Calculated properties

[r2SCAN meta-GGA] Pb₂UO₅ (space group C2/c): conduction-band density-of-states effective mass = 22 mₑ, 300 K effective density of conduction-band states NC = 2.6e+21 cm⁻³, gap to the next-higher conduction band = 0.00 eV, valence-band hole effective mass = 2.2 mₑ, density-of-states mass md* for holes = 3.4 mₑ, effective valence band density of states (300 K) = 1.6e+20 cm⁻³